DFT results

Calculations on SOCl2 adsorbed on Ir(111)-(2×2)-O with 0.25 ML O in fcc hollows (undissociated, 0.98 molecules/nm²) with rev-vdW-DF2 (remark: at best metastable, as a reacted form is lower in r2SCAN+rVV10) yield a shortest bond from adsorbate S to surface Ir of 2.22 Å.